Task: estimate the transition-state theory with Eckart tunneling on PW6B95-D3(BJ)//ωB97X-D3(BJ) result for the gas-phase ligand exchange Pt(MeCp)(CH3)3 + SiH2I2 → Pt(MeCp)(CH3)2I + SiH2ICH3 (remark: not checked against measurements; part of the path wasn't followed, so the barrier may be higher).
Answer: log10(k∞/cm³ molecule⁻¹ s⁻¹) at 100 °C -35.1, log10(k∞/cm³ molecule⁻¹ s⁻¹) at 200 °C -31.2, log10(k∞/cm³ molecule⁻¹ s⁻¹) at 300 °C -28.7 and log10(k∞/cm³ molecule⁻¹ s⁻¹) at 400 °C -26.9

Q: What does rev-vdW-DF2 give for CH3Cl adsorbed on Si-terminated ZrSi2(021) (axes c < a < b) (remark: this method missed its lab check)?
A: The adsorption energy (negative values indicate binding) is -0.47 eV and the E_form (ref. CH4(g), HCl(g), H2(g)) is 0.38 eV.

Task: estimate the r²SCAN result for off-center Cl on Sc's site in ScSi (scandium monosilicide) in Cmcm.
Answer: ΔV_rel, 192-site supercell 7.5 Å3, distance from the point-defect atom to the closest silicon atom 2.23 Å, Δr(Cl), displacement of the defect atom from the site centre 1.08 Å and net atomic charge of the Cl defect atom from Bader analysis -0.90 e

Q: What does transition-state theory on HSE06-D3(BJ)//r²SCAN+rVV10 give for ethanol adsorbed on amorphous MoO3 surface bearing 4.1 OH groups per square nanometer, a model of the native oxide on Mo metal (1.46 nm² supercell, gas pressure 10 Pa) (remark: not checked against measurements; one patch of a glass that a learned potential made)?
A: The log10 of the equilibrium fractional coverage by the intact molecule at 250 °C, ignoring reactions is -3.3.

Task: estimate the r²SCAN+rVV10 result for rock-salt GaN doped with 8.33 at.% Y (cation basis) (zero pressure, one Ga44Y4N48 SQS).
Answer: mean qB(Ga) 1.72 e, mean qB(Y) 2.02 e and mean qB(N) -1.75 e

Q: What does detailed balance with unit sticking on optB88-vdW//rev-vdW-DF2 give for CH3I(ads) on RuAl(100) with Al termination (remark: the same calculation in rev-vdW-DF2 missed its lab check on binding energies)?
A: The log₁₀ of the desorption rate coefficient in s⁻¹ at 200 °C is 9.6, the log₁₀ of the desorption rate coefficient in s⁻¹ at 300 °C is 10.4 and the log₁₀ of the desorption rate coefficient in s⁻¹ at 400 °C is 10.9.

Q: What does r²SCAN+rVV10 give for hydroxylated monoclinic HfO2(-111) (2.3 terminal OH and 2.3 bridging OH per nm²) with adsorbed InCl3 (molecular adsorption, coverage 0.76 nm⁻²) (remark: not checked against measurements; counts from the monomer, though the vapour can be largely dimers)?
A: The E_ads (negative for stable adsorption) is -2.93 eV.

Q: What does vdW-DF2 give for AlH3(NMe3) adsorbed on bare Rh(111) (molecular adsorption, coverage 1.01 nm⁻²) (remark: the same calculation in r2SCAN+rVV10 missed its lab check; partly dissociated, with a bond stretched by over 18%)?
A: The E_ads (negative for stable adsorption) is -2.69 eV.

Task: estimate the rev-vdW-DF2//r²SCAN+rVV10 result for the reaction HfI4 → HfI4* (between the inhibitors) at a full inhibitor layer of ethanol (bound by EtOH → C2H5O* + ½ H2; 5.7 per nm²), less one molecule per cell, on clean (0001) facet of Ru (surface cell area 1.57 nm²) (remark: not checked against measurements; the inhibitors move aside, over an unknown barrier).
Answer: adsorbed-product state energy with respect to the isolated reactants -2.96 eV

Q: What does rev-vdW-DF2 give for the dissociation of SiI3N(C(CH3)(NCH3))(CH3)* into SiI2N(C(CH3)(NCH3))(CH3)* and I* on Si-terminated NiSi2(111) (remark: not checked against measurements; a lower, chelated state may have been missed)?
A: The reaction energy at infinite separation of the adsorbed species is -1.61 eV.

Task: estimate the transition-state theory on ωB97M-V//r²SCAN+rVV10 result for H2 adsorbed on amorphous Ta2O5 with 4.7 OH per nm², carrying the product of O-H* + Ru(EtCp)2 → O-Ru(EtCp)* + EtCpH (1.27 nm² cell) (remark: not checked against measurements; one patch of a glass that a learned potential made; the adsorbed molecule has a nearly broken bond; the slab has a lower form).
Answer: Arrhenius parameter Ea of molecular desorption at 250 °C 0.46 eV, log10 of the rate coefficient for molecular desorption in s⁻¹ at 150 °C 10.0, log10 of the rate coefficient for molecular desorption in s⁻¹ at 250 °C 11.1, log10 of the rate coefficient for molecular desorption in s⁻¹ at 350 °C 11.8 and log10 of the rate coefficient for molecular desorption in s⁻¹ at 450 °C 12.3

Task: estimate the ωB97M-V//ωB97X-D3(BJ) result for the gas-phase dissociative electron attachment e⁻ + FeCpH(CO)2 → FeCpH(CO)⁻ + CO (remark: not checked against measurements).
Answer: thermochemical onset at 0 K 0.49 eV

Task: estimate the HSE06 on r²SCAN geometries result for a Ga atom (bonded to 4 O; 3.17 Å from the defect) at an O vacancy holding two H (charge +2; as one H on metal and a hydroxyl; the missing O was bonded to 2 Ga and 1 Zn; nearest metals Ga at 1.8 Å, Zn at 1.9 Å, Ga at 2.0 Å, Ga at 3.2 Å and Ga at 3.4 Å) in amorphous In-Ga-Zn oxide (In:Ga:Zn = 1:1:4) (remark: such values missed their lab check; a learned potential made the glass).
Answer: gallium-71 quadrupolar coupling C_Q -8.5 MHz

Q: What does HSE06 give for the C_N-Vac_N complex in wurtzite aluminum nitride in P63mc (charge -1, spin 1/2, about Cs symmetry, nucleus: N with 4 Al at 1.86 to 1.91 Å, 1.9 Å from the atom with the most spin, mean of 2 alike)?
A: The ¹⁴N isotropic hyperfine coupling constant is 14.4 MHz, the b(¹⁴N) in A∥ = a + 2b is 1.45 MHz, the integrated spin magnetization in the atom's Voronoi volume is 0.035 electrons, the integrated s spin density inside the atomic PAW sphere is 0.005 electrons and the p-projected spin magnetization within the atom's PAW sphere is 0.018 electrons.

Q: What does PBEsol with spin–orbit coupling + Landauer transport give for the (10-11) twin boundary in WC-type WC (remark: the same calculation in r2SCAN missed its lab check on pure metals' clean boundaries)?
A: The Sharvin-corrected specific resistance is 3.89 fΩ m², the mean reflection coefficient for electrons is 51.9 % and the Landauer conductance per unit area is 0.1332 ×10¹⁵ S/m².

Q: What does PBEsol give for rutile TiO2 with 2 Ti replaced by Al and 1 oxygen vacancy in a supercell of 8 formula units (film orientation: (101), biaxial strain: +1%, space group: P1, configuration: lowest in energy found) (remark: not checked against measurements)?
A: The ω_min of the optical phonons at Γ (23-atom cell, nonanalytic term excluded) is 90 1/cm and the ω_max(Γ) (optical modes, 23-atom cell, no LO-TO splitting) is 844 1/cm.